With r2SCAN+rVV10, we obtain for an unsupported (011) nanosheet comprising 8 cationic layers of orthorhombic Pca21-HfO2 (polar c direction, ε∥ = -1.5% (biaxial), each 36 Å² cell carrying 1 extra OH⁻ on its positive surface and 1 extra H⁺ on its negative surface) (remark: not checked against measurements) an effective coordination number in cation layer 7 (counted from the polarization's positive face) of 6.9 and an effective coordination number in cation layer 8 (counted from the polarization's positive face) of 5.4.